FeIr₃ (Pm3̄m), uniaxial [110] strain of +2.25%, laterally clamped; PBEsol; mean nearest-neighbour distance: 2.665 Å; d_min(Ir–first shell): 2.665 Å; maximum first-shell bond length around iridium: 2.725 Å
MnAl6Ge2 (P-62m), on the lattice of MnAl6Si2; r2SCAN; mean nearest-neighbour distance: 2.484 Å; mean distance d_avg of the 9 nearest atoms from the Ge site: 2.689 Å
iron(II) oxide (P6₃mc), using the CoO cell parameters; PBEsol (remark: doubtful); mean nearest-neighbour distance: 1.824 Å; mean distance d_avg of the 4 nearest atoms from the Fe site: 1.889 Å
VPt₂Se₆ (P3̄m1), using the VPt₂S₆ cell parameters; r2SCAN+D3(BJ); mean nearest-neighbour distance: 2.464 Å; mean distance d_avg of the 3 nearest atoms from the Se site: 2.464 Å
molybdenum hexafluoride (R3̄), using the ReF₆ cell parameters; r2SCAN+D3(BJ); mean nearest-neighbour distance: 1.830 Å; mean distance d_avg of the 6 nearest atoms from the Mo site: 1.830 Å
Sc₃TiPd₄ (I4/mmm), +2% biaxial strain parallel to (001), zero out-of-plane strain; r2SCAN; mean nearest-neighbour distance: 2.837 Å; d_min(Pd–first shell): 2.817 Å; maximum first-shell bond length around palladium: 3.435 Å
tantalum disulfide, atomically thin sheet; r2SCAN; mean nearest-neighbour distance: 2.471 Å; separation of the outermost nuclei along the surface normal: 3.023 Å; cell parameter a: 3.386 Å; mean distance d_avg of the 6 nearest atoms from the Ta site: 2.471 Å
Ag₂TiWO₆ (R3), using the Ag₂HfWO₆ cell parameters; HSE06; mean nearest-neighbour distance: 1.981 Å; mean distance d_avg of the 6 nearest atoms from the Ti site: 2.016 Å
TiSi₄C₅ (R3m), uniaxial [11̄00] strain of +2%, laterally clamped; r2SCAN; mean nearest-neighbour distance: 1.906 Å; d_min(Si–first shell): 1.863 Å; maximum first-shell bond length around silicon: 1.935 Å
K₂Zn₂STeSe (Cm), using the K₂Cd₂STeSe cell parameters; PBEsol; mean nearest-neighbour distance: 2.648 Å; mean distance d_avg of the 4 nearest atoms from the Zn site: 2.578 Å
Sc₂PdSi₂ (C2/m), uniaxial [001] strain of +2.4%, laterally clamped; r2SCAN; mean nearest-neighbour distance: 2.580 Å; d_min(Pd–first shell): 2.417 Å; maximum first-shell bond length around palladium: 2.584 Å
HfTi₅Sn₂O (Cm), using the Ti₅CrSn₂O cell parameters; r2SCAN; mean nearest-neighbour distance: 2.241 Å; Hf-site bond distance averaged over the first neighbor shell: 2.119 Å
B-tantalum pentoxide, +1.5% biaxial strain parallel to (001), zero out-of-plane strain; HSE06; mean nearest-neighbour distance: 1.898 Å; d_min(O–first shell): 1.837 Å; maximum first-shell bond length around oxygen: 2.160 Å
HgGeTe (Pmn2₁), using the HgGeSe cell parameters; PBEsol; mean nearest-neighbour distance: 2.797 Å; mean distance d_avg of the 3 nearest atoms from the Te site: 2.785 Å
Sr₂ScNbO₆ (I4/m), using the Sr₂FeNbO₆ cell parameters; r2SCAN; mean nearest-neighbour distance: 2.090 Å; mean distance d_avg of the 6 nearest atoms from the Sc site: 2.058 Å
ReO3-type tungsten trioxide, under +3% shear between [110] and [001]; HSE06; mean nearest-neighbour distance: 1.895 Å; d_min(O–first shell): 1.895 Å; maximum first-shell bond length around oxygen: 1.895 Å
InGaAl5As7 (R3m), on the lattice of InGaAl5P7; HSE06; mean nearest-neighbour distance: 2.381 Å; mean distance d_avg of the 4 nearest atoms from the As site: 2.398 Å
LuAu₃As₂ (C2/m), using the LaAu₃As₂ cell parameters; PBEsol; mean nearest-neighbour distance: 2.577 Å; mean distance d_avg of the 12 nearest atoms from the Lu site: 3.210 Å
Ti₅Cr (Cmmm), under +1.5% shear between [001] and [010]; r2SCAN; mean nearest-neighbour distance: 2.607 Å; d_min(Ti–first shell): 2.434 Å; maximum first-shell bond length around titanium: 3.388 Å
Co₇Sn (Fm3̄m), using the Rh₇Sn cell parameters; PBEsol; mean nearest-neighbour distance: 2.716 Å; mean distance d_avg of the 12 nearest atoms from the Co site: 2.716 Å
Cd3Zn3S4Se2 (C2/m), on the lattice of Cd3Sn3S4Se2; HSE06; mean nearest-neighbour distance: 2.470 Å; mean distance d_avg of the 6 nearest atoms from the Zn site: 2.558 Å
CuCoAl (P6̄2m), using the TiCoAl cell parameters; PBEsol; mean nearest-neighbour distance: 2.507 Å; mean distance d_avg of the 13 nearest atoms from the Cu site: 2.725 Å
Sc₂GeSe (P3m1), using the Sc₂GeTe cell parameters; r2SCAN; mean nearest-neighbour distance: 2.801 Å; mean distance d_avg of the 6 nearest atoms from the Se site: 2.933 Å
CBr₃F₃Ge (C2/m), using the CCl₃F₃Ge cell parameters; HSE06+D3; mean nearest-neighbour distance: 1.770 Å; Br-site bond distance averaged over the first neighbor shell: 2.260 Å